Calculated properties

According to r2SCAN+D3(BJ)-ATM, N substituting for Se in In4SeS3 (space group Pm) (1 in 4) has a substitution energy of 3.12 eV.

At the DFT (LDA) level, a nanosheet of CdI2-type FeBr2 (2-layer slab) shows a density of states within about 0.2 eV of the Fermi level of 1.265 states/eV per atom, a spin polarisation near the Fermi level of -100 % and a largest spin moment on one atom of 3.328 μB.